DFT results

Crystal & Symmetry & Case & Functional & Remark & Frequency of the lowest Γ-point optical mode (negative values denote imaginary frequencies) [cm⁻¹] \\
\hline
TiNb$_2$N$_3$ & P$\bar{3}$m1 & - & PET-OMAD-S (machine-learned potential) & - & 128.3 \\
NbWS$_4$ & - & 2D sheet, +3% biaxial strain in its plane & PET-OMat-S (machine-learned potential) & - & 123.4 \\
Ru$_2$Cu & Fm$\bar{3}$m & on the lattice of Al2Cu & DFT (PBEsol) & - & 13.45 \\
WMoS$_2$Se$_2$ & P3m1 & +2% biaxial strain in the (0001) plane & PET-OMat-S+D3(BJ) (machine-learned potential) & - & 15.59 \\
Cu$_2$NCl & P$\bar{4}$m2 & - & SevenNet-l3i5 (machine-learned potential) & doubtful: it relaxed to a cell whose proportions differ from the given one's by over 8% & 55.01 \\
titanium monosilicide & Cmmm & +3% biaxial strain in the (001) plane & PET-OMat-S (machine-learned potential) & - & 147.2 \\
PNbS$_4$ & I$\bar{4}$ & - & DFT (r2SCAN) & - & 110.8 \\
Ce2SnSiO8 & I-4m2 & +2% biaxial strain in the (110) plane, other dimensions held & DFT (PBE) & - & 57.90 \\
Ta$_2$WCo$_9$ & R3m & - & PET-OMat-S (machine-learned potential) & - & 93.97 \\
NaCl-type scandium antimonide & - & -1% uniaxial strain along [001] & DFT (LDA) & - & 226.5 \\
hexagonal zinc selenide & - & -1.2% biaxial strain in the (10-10) plane & Stillinger-Weber (force field) & - & 75.26 \\
NbW2Mo & Pm & - & DFT (PBE) & - & 141.9 \\
V4C2AsCl & P-6m2 & - & SevenNet-0 (machine-learned potential) & - & -59.80 \\
thallium bismuth selenide & R$\bar{3}$m & +2% biaxial strain in the (0001) plane & DFT (PBEsol) & - & 45.74 \\
ScTlSe$_2$ & R$\bar{3}$m & -3.6% uniaxial strain along [0001], other dimensions held & DFT (PBE) & - & 52.06 \\
MnRuCo$_2$Pt$_2$Ni$_2$ & P4/mmm & - & MACE-MPA-0 (machine-learned potential) & - & 55.66 \\